Computed values

crystal	symmetry	method	computed lowest direct bandgap including spin-orbit interaction [eV]
LiS4SbSn	Imma	DFT (r2SCAN)	1.01